DFT results

[SnCl2(OH)2(H2O)2]⁰(aq), octahedral coordination, spin singlet by B3LYP-D4/C-PCM with 12 explicit outer waters => mean bond length from Sn to Cl 2.462 Å, mean bond length from Sn to hydroxide 2.038 Å, mean bond length from Sn to water 2.183 Å, number of hydrogen bonds donated to the outer waters 6, number of hydrogen bonds accepted from the outer waters 5